First-principles data

Formula, Symmetry, Case, Method, Remark, Result
additional gold atom in the amorphous Al2O3 matrix, -, "net charge +1, mean of per-cell minimum-energy sites", DFT (r2SCAN), this method missed its lab check; a learned potential made the glass, nearest-neighbor distance of Au 2.06 angstrom
InGaZnO4 in non-crystalline form, -, "reaction Zn-O + H2 → Zn-H + H-O of one molecule with one Zn-O bond, one representative bond, r = 1.99 Å, attacked atom Zn (neighbors O ×4), leaving atom O (neighbors Zn ×3, In ×1, angles to the bond 107°/108°/126°)", rev-vdW-DF2 on r2SCAN+rVV10 geometries, the same calculation in r2SCAN+rVV10 missed its lab check on reaction energies; a learned potential made the glass; other bonds change too; the search is unsure in glasses with a metal; reducing the cations instead may be far more favourable, "reaction energy ΔE referenced to the isolated molecule and the bare glass, negative if favorable 1.37 eV"
tetragonal Al-Hf compound Al3Hf, "I4/mmm, no. 139", "unsupported 0.94-nm-thick nanosheet with (112) faces, made, D0_22, 4 atomic layers thick, T = 300 K, transport along [1-10]", PBEsol + non-self-consistent spin-orbit coupling on rescaled r2SCAN geometries, not checked against measurements, ballistic conductance per unit width 4.20 G₀/nm; ballistic conductance normalised to cross-sectional area 0.347 ×10¹⁵ S/m²; ballistic conductance per unit area normalised by its bulk value 0.760; conductivity normalised by its bulk value at the same constant τ 0.370
amorphous Ga-Zn oxide (Ga:Zn = 5:1), -, "O atom (neighbours Ga at 1.80 Å (which has 4 O), Ga at 1.86 Å (6 O), Ga at 2.33 Å (5 O); 3.69 Å from the defect) at an O vacancy (charge 0; the missing O was bonded to 3 Ga; nearest metals Ga at 1.3 Å, Ga at 1.4 Å, Ga at 3.0 Å, Ga at 3.2 Å and Ga at 3.5 Å), 1 eV broadening, energy scale calibrated to ZnO's measured peak", r2SCAN with half a core hole, not checked against measurements; a learned potential made the glass; includes a lasting rearrangement of the glass, X-ray absorption cross-section σ at O K-edge peak 1 of 2 0.97 Mb; O K-edge XAS peak cross-section (peak 2 of 2) 1.00 Mb
cubic tungsten nitride (WN), "Pm-3m, no. 221", migration of the Rh interstitial, optB86b-vdW on r2SCAN geometries, not checked against measurements, "E_m (3D) 4.67 eV; transition-state solution energy of Rh, highest saddle, vs. elemental bulk Rh 7.09 eV"
aqueous [Co(C7H3NO4)(H2O)3], -, "distorted octahedral, quartet, ligand bound by 2 carboxyl O and 1 ring N; ligand, in any protonation state: dipicolinate", B3LYP-D4/C-PCM with no outer waters, -, bond distance d(O–H) for the H with the most positive atomic charge 0.971 angstrom; E_ZPE 443.5 kJ mol⁻¹; CN(Co) 6
amorphous In-Ga-Zn oxide (In:Ga:Zn = 1:1:2), -, "O atom (bonded to 1 In, 1 Ga and 1 Zn; 3.57 Å from the defect) at interstitial H (charge +1; as a hydroxyl; nearest metals In at 2.7 Å, In at 2.8 Å, Zn at 2.9 Å, Zn at 2.9 Å and Ga at 3.1 Å)", DFT (r2SCAN), "not checked against measurements; a learned potential made the glass; without the cell's charged background, about 0.2 eV higher per unit of positive charge; with the core hole its sign may differ", initial-state O 1s binding energy relative to the average for oxygen in the defect-free film 0.28 eV; initial-state chemical shift of the O 1s XPS binding energy from the same atom's defect-free value 0.05 eV
the gas-phase dissociative ionization e⁻ + MoO2Cl(NMe2) → MoO2(NMe2) + Cl⁺ + 2 e⁻, -, -, CCSD(T)//ωB97X-D3(BJ), not checked against measurements; some of this molecule's thresholds have a large triples correction, thermochemical onset at 0 K 17.24 eV
non-crystalline Ga-Zn oxide of metal composition Ga:Zn = 2:1, -, "Zn atom (bonded to 4 O; 3.63 Å from the defect) at an O vacancy holding one H (charge +1; as H on metal; the missing O was bonded to 2 Ga and 1 Zn; nearest metals Ga at 1.8 Å, Zn at 2.1 Å, Ga at 2.7 Å, Ga at 3.6 Å and Ga at 3.6 Å)", DFT (r2SCAN), such values missed their lab check; a learned potential made the glass, nuclear quadrupole coupling constant C_Q of ⁶⁷Zn 8.2 MHz; asymmetry parameter of the nuclear quadrupole interaction 0.24
"oxalic-acid wet-etch step cleaving the Hf-O bond of Hf(OH)3-OHf(OH)3, a cluster representing HfO2, in water", -, "pathway with the entering group first bound to the metal, at 1 M etchant with 3 more explicit waters", ωB97M-V/SMD//B3LYP-D4, "this method missed its lab check; includes the metal's uptake of water; the metal may hold too few waters; forms with a further bridge, which can be much lower, were left out", "electronic energy change from the separated reactants to the second transition state, in which a new Hf–O bond is formed -207.8 kJ mol⁻¹; electronic energy of TS3 (Hf-O bond cleavage) relative to the separated reactants -216.2 kJ mol⁻¹"
clean Si(001)-(2×1) surface, -, "band of the antisymmetric C-H stretch of CH3 bonded to Si (2 modes per cell) at the reacting site after the step SiH3CH3(g) → SiH2CH3* + H* (at neighbouring atoms of two dimers in one row (bare Si and bare Ge)), cell area 2.4 nm²", DFT-PBEsol, not checked against measurements; the product may have lower forms, out-of-plane IR intensity per cell 0.1 km/mol
monoclinic HfO2, P21/c, "Sc on Hf's site next to interstitial Li, charge 0, atom: Li with 5 O at 1.85 to 2.09 Å, 1 Sc at 2.36 Å and 1 Hf at 2.63 Å, part of the defect", DFT (r2SCAN), -, net Bader charge on Li in the ground state 0.83 e
"amorphous multicomponent oxide with In, Ga and Zn cations in a mole ratio of 2:1:2", -, "O atom (bonded to 1 In and 2 Zn; 3.09 Å from the defect) at interstitial H (charge -1; as a hydroxyl; nearest metals Zn at 2.5 Å, In at 2.7 Å, In at 2.8 Å, In at 3.0 Å and Zn at 3.1 Å)", DFT (r2SCAN), "such values missed their lab check; a learned potential made the glass; metals trap two of the electrons, and in HSE06 such forms are almost never as stable as charge +1; includes a lasting rearrangement of the glass", nuclear quadrupole coupling constant C_Q of ¹⁷O 5.46 MHz; asymmetry parameter of the nuclear quadrupole interaction 0.30
aluminum nitride (AlN), -, "pair made of a vacant N site and a Zn-for-Al substitution, net spin moment: 0 μB for charge 0, 1 μB for charge -1", DD-r2SCAN + one-dimensional multiphonon theory with HSE06 coupling, "from an extrapolated curve; such values missed their lab check badly, and real capture can be far faster", "direct nonradiative multiphonon electron capture cross section at T = 300 K, initial charge state 0 5.5e-16 cm²"
Se-substituted tetragonal HfO2 (P42/nmc) with Se on 3.12% of the anion sites, -, "variable-cell relaxation to zero stress, Hf32O62Se2 supercell", DFT (r2SCAN), "the same calculation in r2SCAN+rVV10 missed its lab check; the tetragonal cell is distorted, and is tetragonal only on average", "energy difference from the polar Pca2_1 phase, E − E(Pca2_1) 33.2 meV per formula unit"
gallium nitride (GaN), -, "pair made of a P-for-N substitution and a Mg-for-Ga substitution, charge 0, spin 1/2, about C3v symmetry, nucleus: Ga with 3 N at 1.92 to 1.95 Å and 1 P at 2.23 Å, 2.23 Å from the atom with the most spin, mean of 3 alike", hybrid DFT (HSE06), the isotropic part lacks core polarization, smallest-magnitude principal value of the ⁶⁹Ga hyperfine tensor -36.2 MHz; ⁶⁹Ga principal hyperfine coupling constant (second largest in magnitude) -46.5 MHz; largest-magnitude principal value of the ⁶⁹Ga hyperfine tensor -47.4 MHz
bare Pd(111), -, "C atom (in CH3; bonded to 3 H, and to Pd of the surface; one of 2 alike) of reacted GaMe3 (split into CH3Ga (on Pd) and 2 × CH3 (on Pd)), coverage 0.95 per nm²", RPBE ΔSCF on r2SCAN+rVV10 geometries, "its lab check passed, but had no case like this; other products may be lower", "binding energy of the C 1s photoemission line (zero at the Fermi level, calibrated using one measured line) 282.93 eV"
"zinc-blende-type GaN alloyed with Mg and Ta at cation fractions of 4.17% and 2.08%, respectively", -, "zero stress, one Ga45Mg2TaN48 special quasirandom structure (SQS)", DFT (r2SCAN), not checked against measurements, lattice parameter a 4.515 angstrom
reaction NiCp(NO)* → Ni(NO)* + (Cp)* on Ni/Si-terminated NiSi(111) precovered with 1.9 (Cp) per nm², -, surface cell area 1.54 nm², harmonic transition-state theory on rev-vdW-DF2, "this method missed its lab check on clean surfaces' barriers; the surface itself rearranges; only an estimate, as no saddle converged; may be too fast, as any rise to the separated fragments isn't counted", "log10 k_fwd (s⁻¹) at 200 °C -3.5; log10 k_fwd (s⁻¹) at 300 °C -0.7; log10 k_fwd (s⁻¹) at 400 °C 1.3; log10 of the reactive sticking coefficient at 300 °C, neglecting site blocking by the layer 0.0"
CH3O* on Ir(111) at an EtCp precoverage of 1.9 nm⁻², -, surface cell area 1.61 nm², RPBE//rev-vdW-DF2, the same calculation in rev-vdW-DF2 missed its lab check on clean surfaces, "formation energy relative to CH4(g), H2O(g) and H2(g) 2.23 eV"
the reactant complex of the gas-phase ligand exchange MoI4 + SiH(CH3)3 → MoHI3 + SiI(CH3)3, -, triplet, PBE0-D3(BJ)//ωB97X-D3(BJ), not checked against measurements, ΔH(298 K) relative to separated reactants -46.4 kJ mol⁻¹
the reaction CH2CH* → CH2C* + H* on Si-terminated HfSi(210) (axes b < c < a), -, -, harmonic transition-state theory on optB88-vdW//rev-vdW-DF2, the same calculation in rev-vdW-DF2 missed its lab check on barriers, log10 k_fwd (s⁻¹) at 200 °C 5.2; log10 k_fwd (s⁻¹) at 300 °C 6.6; log10 k_fwd (s⁻¹) at 400 °C 7.6; base-10 logarithm of the per-site reverse rate constant in s⁻¹ at 300 °C and unit coverages 7.5
reaction Ru(Cp)* + H* → Ru* + CpH* on Al-terminated RuAl(100), -, -, rev-vdW-DF2, "this method missed its lab check; the saddle is only one stage's, and another may be higher; DFT didn't follow the whole path; the saddle is mainly another motion than the bond's breaking", energy barrier measured from the isolated adsorbed reactants 2.37 eV
N_i near the a-Al2O3/a-InGaZnO4 interface, -, "1.1 Å into the amorphous InGaZnO4 from interface 1, bonded to 1 Ga + 2 O at charge +3, bonded to 1 Al + 1 Ga + 1 O + 1 Zn at charge -1", hybrid DFT (HSE06), one site in one model; the glass itself may hold the carrier; a lower electronic state wasn't relaxed; this method missed its lab check, thermodynamic transition level ε(+1/0) relative to the valence band maximum of amorphous InGaZnO4 2.31 eV; (+1/0) charge transition level below the CBM of amorphous InGaZnO4 0.32 eV; thermodynamic transition level ε(+1/0) relative to the valence band maximum of amorphous Al2O3 1.91 eV; (+1/0) charge transition level below the CBM of amorphous Al2O3 3.53 eV
diffusion of the interstitial O along the (103)[010] symmetric tilt grain boundary in C11b WSi2, -, -, DFT (r2SCAN), not checked against measurements, "E_m along [010] 0.66 eV; E_m along [-301] 2.09 eV; lowest-direction migration energy relative to bulk -0.29 eV; migration barrier in the easiest direction minus the bulk's, plus the segregation energy -1.74 eV"
β-Si3N4, -, "pair made of a vacant N site and a Hf-for-Si substitution, nitrogen site having 3 silicon neighbours, mean distance 1.73 Å, excess of spin-up over spin-down worth 0 μB at charge +1 and 1 μB at charge 0", DFT (r2SCAN), -, "generalized coordinate change ΔQ, charge states +1/0 2.05 amu^½ Å; largest atomic displacement between the +1 and 0 charge states 0.14 angstrom"
acid-assisted (H3O⁺) Si–N bond breaking by H2O at SiF2-NH in the Si3N4 model ring SiF2NH(SiH2NH) in aqueous medium, -, "direct mechanism with no adduct intermediate, 3 additional explicit waters, etchant concentration 1 mol/L", B3LYP-D4/C-PCM, "this method missed its lab check; rough, as its top isn't a saddle; ωB97M-V's Si-N barriers are far below those from measured etch rates", G(top) − G(bottom) at 25 °C for the two points that set the ωB97M-V barrier 38.1 kJ mol⁻¹
wurtzite Al0.67Sc0.33N co-doped with Ca (4.17% of cation sites) and Hf (4.17% of cation sites), -, "zero stress, one Al28Sc16Hf2Ca2N48 special quasirandom structure (SQS)", DFT-PBEsol, not checked against measurements, lattice parameter a 3.321 angstrom; cell parameter c 4.985 angstrom
planar-constrained hexagonal h-GaN with 8.33% of the cations replaced by Ca and 8.33% by Sn, -, "zero stress, one Ga40Ca4Sn4N48 special quasirandom structure (SQS)", HSE06 on r2SCAN+rVV10 geometries, not checked against measurements, "ΔE_VBM with respect to the wurtzite phase (aligned at anion sites) 0.41 eV; lowest unoccupied level relative to that of the wurtzite phase, aligned at the anions 0.05 eV"
amorphous In-Ga-Zn oxide (In:Ga:Zn = 1:4:1), -, "O atom (bonded to 2 In and 2 Ga; 3.51 Å from the defect) at interstitial H (charge +1; as a hydroxyl; nearest metals Zn at 2.4 Å, In at 2.7 Å, In at 2.8 Å, Zn at 2.9 Å and Ga at 3.2 Å)", DFT (r2SCAN), such values missed their lab check; a learned potential made the glass, nuclear quadrupole coupling constant C_Q of ¹⁷O 1.65 MHz; asymmetry parameter of the nuclear quadrupole interaction 0.45
orthorhombic zirconium silicide (ZrSi2), "Cmcm, no. 63", "Bi-for-Si substitution, lowest of the nonequivalent sites, elemental-reference or zero-vacancy-energy bounds for the rich limits, equilibrium with other compounds disregarded", DFT (r2SCAN), not checked against measurements, dissolution energy of Bi from bulk Bi (Zr-rich) 1.05 eV; dissolution energy of Bi from bulk Bi (Si-rich) 1.84 eV
tetragonal ordered In0.5Al0.5P, "P-4m2, no. 115", Sn-for-P substitution, DFT (r2SCAN), -, number of unpaired electrons (q = +2) 1; number of unpaired electrons (q = +1) 0.0; number of unpaired electrons (q = 0) 1; number of unpaired electrons (q = -1) 0.0; μ_Sn in the PAW sphere at defect charge state q = +2 0.21 μ_B; μ_Sn in the PAW sphere at defect charge state q = 0 0.21 μ_B